Calculations on SiGe (P3m1) (+2% biaxial strain in the (10-10) plane, other dimensions held) with r2SCAN (remark: doubtful: the k-points may have missed a band edge, or a crossing of bands) yield an electron effective mass m* of 0.15 m_e. Calculations on H4K2Na2S3Se (Cm) (+4.5% shear strain between [100] and [010]) with r2SCAN yield an electron effective mass m* of 0.37 m_e. With PBEsol, we obtain for CdS2Zn (P3m1) (+2% uniaxial strain along [0001]) an electron effective mass m* of 0.14 m_e. With PBEsol, we obtain for lonsdaleite (C) (at 2 GPa) an electron effective mass m* of 0.37 m_e. Experimentally, C (diamond, Fd-3m) at ambient pressure has an electron mass of 0.386 m_e (single crystal, conductivity, time-resolved cyclotron resonance). Calculations on TaNbAs2O10 (Pm) with r2SCAN yield an electron effective mass m* of 0.41 m_e. With rev-vdW-DF2, we obtain for In3GaSe2S2 (R3m) an electron effective mass m* of 0.10 m_e. With PBEsol, we obtain for O8SiTi3 (P2/m) (-3.6% biaxial strain in the (001) plane) (remark: doubtful) an electron effective mass m* of 1.00 m_e. Calculations on AsO8PPb3 (R3m) (at 8 GPa) with vdW-DF-C09 yield an electron effective mass m* of 0.56 m_e.